Calculated properties

crystal & symmetry & method & volume [Å³ per atom] \\
\hline
Ga$_{5}$In$_{3}$NAs$_{7}$ & P1, #1 & GGA-PBEsol & 21.0 \\